Computed values

Calculations on hexagonal YTa7O19 in P-6c2 with DFT (r2SCAN) yield a ⟨ħω_LO⟩ of 81 meV.
With DFT (r2SCAN), we obtain for orthorhombic KSrNb2O6F in Immm (300 K) a median group velocity v_g of the heat carriers in the direction of maximum thermal conductivity of 2.7 km s⁻¹ and a median lifetime of heat-carrying phonons along the direction of highest thermal conductivity of 1.5 ps.
With DFT (r2SCAN), we obtain for rhombohedral LiAuF6 in R-3 a highest LO frequency of the IR-active modes of 669 1/cm.
Calculations on cubic Mg6Cu16Si7 in Fm-3m with DFT (r2SCAN) yield a max. phonon frequency of 410 1/cm, a mean phonon frequency of 198 1/cm, an equivalent Debye temperature for the first phonon frequency moment of 380 K, a widest gap in the phonon density of states of 64 1/cm, a zero-point energy of 36.9 meV atom⁻¹ and a constant-volume specific heat capacity at 298 K of 0.488 J g⁻¹ K⁻¹.
Calculations on conduction electrons in orpiment (As2S3) with r2SCAN with spin–orbit coupling yield a (PF/τ)_max (300 K) of 13 ×10¹⁰ W/(m K² s), a (PF/τ)_max (600 K) of 23 ×10¹⁰ W/(m K² s) and a (PF/τ)_max (900 K) of 31 ×10¹⁰ W/(m K² s).
Calculations on hexagonal LaMgAg in P-62m with DFT (r2SCAN) yield a critical temperature T_c (Coulomb pseudopotential μ* = 0.10) of 2.9 K and a critical temperature T_c (Coulomb pseudopotential μ* = 0.16) of 1.5 K.
Calculations on cubic Mg3ZnO4 in Pm-3m with DFT (r2SCAN) yield a vibrational Helmholtz free energy at 50 K of 68 meV atom⁻¹, a vibrational Helmholtz free energy at 100 K of 67 meV atom⁻¹, a vibrational Helmholtz free energy at 200 K of 62 meV atom⁻¹, a vibrational Helmholtz free energy at 298 K of 49 meV atom⁻¹, a vibrational Helmholtz free energy at 600 K of -26 meV atom⁻¹ and a vibrational Helmholtz free energy at 1000 K of -181 meV atom⁻¹.
Calculations on alpha-Hg2MoO4 with r2SCAN and r2SCAN+rVV10 yield a static dielectric constant ε_0 of 16.9.